{"compound": "α-Ga4GeO8", "space_group": "C2/m", "method": "r²SCAN", "ΔHf [eV/atom]": -2.02}